DFT results

Crystal  System  Functional  Remark  Result
H-covered Ge(001)-2×1  reaction H* + H* → H2(g) (recombinative desorption) at neighbouring atoms of two dimers in one row (Ge-H and Sn-H), 2.56 nm² cell  HSE06-D3(BJ)//r²SCAN+rVV10  not checked against measurements  reaction energy (to the separated products) 1.25 eV; reaction energy (to the adsorbed products, before desorption) 1.15 eV; desorption energy of the gaseous product 0.10 eV
surface step Al(C2H5)2I* → Al(C2H5)I* + C2H5* on aluminum/copper-terminated θ-CuAl2(101)  -  rev-vdW-DF2  this method puts whole depositions too far uphill; a bond is so stretched that an adsorbate may be little more than its pieces  reaction energy (each species adsorbed separately) 0.08 eV